First-principles data

crystal, space group, case, theory, remark, result
cubic ReAl₁₂, "Im3̄, No. 204", cell and coordinates from the r²SCAN meta-GGA, r2SCAN + Boltzmann transport with a constant mean free path, this method missed its lab check, single-band carrier concentration at 295 K from the absolute value of the mean R_H 0.675 ×10²² cm⁻³; Hall mobility per nm of mean free path at 295 K 3.95 cm2/V·s
protolytic elimination of HCl from SiH₂Cl₂ + (CH₃)₂NNH₂ to form SiH₂ClNHN(CH₃)₂ in the gas phase, -, -, transition-state theory with Eckart tunneling on PW6B95-D3(BJ)//ωB97X-D3(BJ), the same calculation in ωB97M-V missed its lab check on rates, log10 of the high-pressure-limit rate constant (cm³ molecule⁻¹ s⁻¹) at 100 °C -20.5; log10 of the high-pressure-limit rate constant (cm³ molecule⁻¹ s⁻¹) at 200 °C -19.4; log10 of the high-pressure-limit rate constant (cm³ molecule⁻¹ s⁻¹) at 300 °C -18.6; log10 of the high-pressure-limit rate constant (cm³ molecule⁻¹ s⁻¹) at 400 °C -18.0
monoclinic ZrO2, P21/c, "Fe on Zr's site, charge 0, spin 2, about C1 symmetry, nucleus: Fe with 6 O at 1.82 to 2.31 Å, part of the defect and with the most spin", HSE06, the ground state is unsure, integrated spin magnetization in the atom's Voronoi volume 3.736 electrons; s-orbital spin population in the atom's PAW sphere 0.022 electrons; N_p↑ − N_p↓ in the atom's PAW sphere 0.034 electrons; integrated d spin density inside the atomic PAW sphere 3.644 electrons
the aqueous reaction HF + GeCl(OH)3 → HCl + GeF(OH)3, -, "undissociated molecules at 1 mol/L in pure water, no explicit solvent", ωB97M-V/C-PCM//B3LYP-D4, checked against only a few measurements, ΔG at 25 °C 2.9 kJ/mol